Computed values

When an Ge atom occupying an Ni site in amorphous Ni$_{50}$Zr$_{50}$ (site average) is calculated with RPBE on r2SCAN geometries (remark: not checked against measurements; a learned potential made the glass; only 2 sites gave a value; sites were chosen for an easy hop of the host's atom), the defect-pair binding energy with a neighbouring V_Ni (positive: attractive, negative: repulsive) is 0.12 eV and the energy barrier for hopping into an adjacent Ni vacancy is 0.59 eV.
We ran RPBE on r2SCAN geometries on an Ge atom occupying an Ni site in amorphous Ni$_{55}$W$_{45}$ (site average) (remark: not checked against measurements; a learned potential made the glass; only 2 sites gave a value; sites were chosen for an easy hop of the host's atom) and found that its defect-pair binding energy with a neighbouring V_Ni (positive: attractive, negative: repulsive) is 0.11 eV and its energy barrier for hopping into an adjacent Ni vacancy is 0.85 eV.